Calculated properties

compound & method & result \\
\hline
reaction of F3Si–OSiF3 with HF and CH3OH & CCSD(T) at the basis limit & barrier height -0.118 eV; ΔE_r -0.150 eV \\
the reaction of HF with H3Si-OSiH3 & CCSD(T) at the basis limit & barrier height 0.934 eV; ΔE_r -0.179 eV \\
CO2 leaving (H3C)3Si-OCOF & OrbMol (a learned potential, on PBE0 structures) & barrier height 1.133 eV; ΔE_r -0.802 eV \\
elimination of SiO from H3Si-OSiF & CCSD(T) at the basis limit & barrier height 1.844 eV; ΔE_r 1.752 eV \\
(HO)3Si-OH undergoing exchange with COF2 & MP2 (Psi4, basis: jun-cc-pV(Q+d)Z) & barrier height 1.196 eV \\
reaction of HF with the H2Si unit of an H-terminated Si3O3 ring & CCSD(T) (PySCF, jul-cc-pV(D+d)Z) & barrier height 0.673 eV \\
the reaction of HF and H2O with F3Si-OSiF3 & CCSD(T) (Psi4, basis: jun-cc-pV(T+d)Z, threshold: 0.0005) & barrier height 0.154 eV \\
elimination of CF2 from (H3C)3Si-CF3 & CCSD(T) at the basis limit & barrier height 1.706 eV; ΔE_r 0.726 eV \\
elimination of CF2 from F3Si-CF3 & MP2 (PySCF, basis: jun-cc-pV(Q+d)Z) & barrier height 1.206 eV \\